First-principles data

DFT (r2SCAN) gives orthorhombic TiV2Ta3Ge3 (Amm2) a magnetic moment of 0.36 μB/atom.
mBEEF predicts that a (100)-oriented surface of tetragonal K3OBr (P4/mbm) (film thickness 7.3 Å) has a calculated smallest direct gap of 1.262 eV.